The (110) surface of Ge2Sb2Te5 [P-1] (10.1 Å film) was studied in DFT-PBEsol, where its IP equals 4.7 eV.
Within DFT-r2SCAN, a Pb-for-Sb substitution in Pt2Bi3Sb [R-3, No. 148] (substitution level 1/4) is found to have a D(E) averaged from about 0.4 eV below to about 0.4 eV above EF of 0.346 states/eV per atom.
Within HSE06@PBE, CaCd2Sb2(10-11) surface [P-3m1, No. 164] (film thickness 10.6 Å) is found to have an electron affinity of 3.5 eV.
Ga3Al2P5(11-20) surface [R3m, No. 160] (film thickness 3.9 Å) was studied in DFT-PBEsol, where its IP equals 5.8 eV.
A neutral missing As atom (site 3 of 5) in Ga6PAs5 [P3m1, No. 156] (calculated in a cell of 36 atoms) was studied in PBEsol+D3(BJ) (remark: doubtful), where its M_tot per cell equals 0.003 μB and its maximum site-projected spin moment equals 0.000 μB.
Within DFT (LDA), CsRbScInF6 [F-43m, No. 216] is found to have an electron effective mass m* of 0.97 m_e.
Within PET-OMat-S (machine-learned potential), the (110) surface of B19 MoIr [Pmma] (7.1 Å film) is found to have a surface energy γ of 2.9 J m⁻².
An atomically thin sheet of Bi2Te2Se [R-3m, No. 166] (3-layer stack) was studied in DFT-HSE06, where its IP equals 5.2 eV.
An As-for-Te substitution in antifluorite Li2Te (25% As-doped) was studied in HSEsol (remark: doubtful), where its M_tot per cell equals 0.250 μB and its maximum site-projected spin moment equals 0.100 μB.
A Zn-for-B substitution in cubic BN (12.5% Zn-doped) was studied in DFT-PBE, where its a-axis lattice constant equals 3.754 angstrom, its average nearest-neighbor distance at the 4-coordinate dopant site equals 1.806 angstrom and its lattice volume change on a per-atom basis equals 11.16 %.
Within EAM (force field), FePtNi [P3m1] is found to have an elastic tensor component C44 of 44.55 GPa, a ν (Hill average) of 0.372, an aggregate compressional wave velocity VP of 4.067 km s⁻¹, an aggregate shear-wave velocity VS of 1.836 km s⁻¹ and a Debye temperature ΘD from the average sound velocity of 268.2 K.
A sheet of WSSe [Cm] (1 layer) was studied in optB88-vdW, where its electron affinity equals 3.8 eV.
Within SevenNet-0 (machine-learned potential), ScInN2 [P4/mmm, No. 123] is found to have a cell volume per atom of 12 Å3/atom.
CoCuAl2 [Pmn21, No. 31] was studied in DFT-PBEsol, where its cell volume per atom equals 12 Å3/atom.
A neutral Cs antisite on the Rb site in Cs2RbAgF6 [Fm-3m, No. 225] (calculated in a cell of 40 atoms) was studied in DFT-PBE (remark: doubtful: the average over energy may be far from the value at the Fermi level itself, and can even change the other way), where its D(E) averaged from about 0.4 eV below to about 0.4 eV above EF equals 0.539 states/eV per atom.
Within PET-OMat-S (machine-learned potential), SrHfBi6 [P4/mmm, No. 123] is found to have a heat of formation of -0.1 eV atom⁻¹.